Simulation summary

Within r2SCAN, Ho5Os2Te2 [Cmcm] (remark: 4f levels left out) is found to have a computed energy gap of 0.0 eV.

scheelite SrWO4 [I4_1/a] was studied in r2SCANh, where its computed energy gap equals 5.9 eV.